Simulation summary

1. nitrogen vacancy near the interface of (0001)-oriented Al₀.₂₅Ga₀.₇₅N with Al₂O₃, 0.9 Å into the Al0.25Ga0.75N from interface 2, the N face, (000-1), of Al0.25Ga0.75N against Al2O3, total charge +2, reaction: H in the N vacancy → the vacancy + H on a nearby anion: HSE (remark: one path at one site in one model; the products have a lower arrangement; not checked against measurements) ETS − EFS 0.37 eV, energy difference between final and initial states, E_f − Ei 1.58 eV